DFT results

compound	symmetry	system	method	remark	result
Au3In	P4/mmm	-	DFT-LDA	without LO-TO splitting	top optical phonon 174 cm⁻¹
GeMoO4	I4_1md	-	BLYP	-	net moment 0.3 μB per atom
HgZn4SeTe4	Cm	+0.75% biaxial strain in the (001) plane	PET-OMAD-S (machine-learned potential)	-	lowest optical phonon at the zone centre (negative if imaginary) 24.91 cm⁻¹
AlSc2Zr	P4/mmm	-	DFT-LDA	-	density of states within about 0.2 eV of the Fermi level 0.976 states/eV per atom; mean Fermi velocity 2.778 10⁵ m/s